Compound  Space group  System  Theory  Remark  Shortest distance from Sc to the nearest Sc [Å]  Shortest distance from Sc to the nearest Al [Å]  Shortest distance from Al to the nearest Al [Å]
ScAl2  Fd-3m  disorder due to antisite defects, long-range order parameter S = 0.01, with 1 fully ordered and 0 fully disordered  GGA-PBEsol  the lattice partly rebuilt itself on relaxing; a cell changed shape, which a film might not allow  2.86  2.67  2.51